crystal; symmetry; theory; result
NaAu31S16; R-3m; B3LYP; "calculated energy gap including spin-orbit interaction 2.95 eV; theoretical density 8.65 g/cc; energy relative to competing phases 3 meV atom⁻¹"
Bi7Ti16SbO44; P1; r2SCANh; "calculated energy gap including spin-orbit interaction 3.35 eV; theoretical density 6.14 g/cc; energy relative to competing phases 7 meV atom⁻¹"
Hf8Si(CN2)3N10; P-3m1; r2SCANh; "calculated energy gap including spin-orbit interaction 2.21 eV; theoretical density 8.08 g/cc; energy relative to competing phases 165 meV atom⁻¹"
Ba24MoTe15O72; P3m1; HSE06; calculated energy gap including spin-orbit interaction 4.48 eV
Zn15SnGe16O48; R3; r2SCANh; "calculated energy gap including spin-orbit interaction 1.54 eV; theoretical density 6.31 g/cc; energy relative to competing phases 52 meV atom⁻¹"
Ag24SbO4(PO4)7; I23; r2SCANh; "calculated energy gap including spin-orbit interaction 1.24 eV; theoretical density 6.46 g/cc; energy relative to competing phases 23 meV atom⁻¹"
Bi16O16(SO3)7(SeO3); P1; HSE06; "calculated energy gap including spin-orbit interaction 3.31 eV; theoretical density 7.65 g/cc; energy relative to competing phases 111 meV atom⁻¹"
HfZr7O16; P1; HSE06; calculated energy gap including spin-orbit interaction 5.51 eV
LaIn17Al6O36; P1; HSE06; calculated energy gap including spin-orbit interaction 3.37 eV
YAl26P27; F-43m; B3LYP; "calculated energy gap including spin-orbit interaction 2.96 eV; theoretical density 2.34 g/cc; energy relative to competing phases 39 meV atom⁻¹"
Mg3HgZn12Te16; I-4m2; HSEsol; "calculated energy gap including spin-orbit interaction 1.80 eV; theoretical density 5.51 g/cc; energy relative to competing phases 10 meV atom⁻¹"
Sr24BiSb7(BO3)8; P-3m1; r2SCANh; "calculated energy gap including spin-orbit interaction 2.68 eV; theoretical density 4.47 g/cc; energy relative to competing phases 0 meV atom⁻¹"
SrBe8Cd7Sn16P32; P-4; r2SCANh; "calculated energy gap including spin-orbit interaction 1.63 eV; theoretical density 4.38 g/cc; energy relative to competing phases 62 meV atom⁻¹"
Ba8Sr8HfTi15O48; I4mm; r2SCANh; "calculated energy gap including spin-orbit interaction 3.14 eV; theoretical density 5.78 g/cc; energy relative to competing phases 8 meV atom⁻¹"
Sn8(SCN)7(SeCN)F8; Cm; r2SCAN+rVV10; calculated energy gap including spin-orbit interaction 2.89 eV
GaAl7Si16O40(O2)4; P1; HSE06; calculated energy gap including spin-orbit interaction 5.58 eV
CaZn15Si16As16P16; C2; r2SCANh; "calculated energy gap including spin-orbit interaction 1.90 eV; theoretical density 4.03 g/cc; energy relative to competing phases 34 meV atom⁻¹"
La7LuAg8O16; P-1; r2SCANh; "calculated energy gap including spin-orbit interaction 3.89 eV; theoretical density 6.23 g/cc; energy relative to competing phases 10 meV atom⁻¹"
ZnGa10O16; R3m; HSE06; calculated energy gap including spin-orbit interaction 3.99 eV
Mg14CdZnO16; P4/mmm; HSE06; "calculated energy gap including spin-orbit interaction 4.55 eV; theoretical density 4.18 g/cc; energy relative to competing phases 38 meV atom⁻¹"
Ba2Ti11O24; P1; HSE06; "calculated energy gap including spin-orbit interaction 4.40 eV; theoretical density 4.39 g/cc; energy relative to competing phases 30 meV atom⁻¹"
Mg32Nb15SbO72; P3; HSE06; calculated energy gap including spin-orbit interaction 5.27 eV
Mg8Hg8Zn16Se31S; Cm; HSEsol; "calculated energy gap including spin-orbit interaction 1.79 eV; theoretical density 5.62 g/cc; energy relative to competing phases 26 meV atom⁻¹"
TiSn7O16; Immm; HSE06; "calculated energy gap including spin-orbit interaction 3.48 eV; theoretical density 6.65 g/cc; energy relative to competing phases 17 meV atom⁻¹"